vdW-DF-cx run on ordered WSi0.5Ge0.5 (space group No. 47) finished: density of states N(E) averaged over approximately E_F ± 0.2 eV = 0.666 states/eV per atom, Fermi velocity averaged over the Fermi surface = 6.416 10⁵ m/s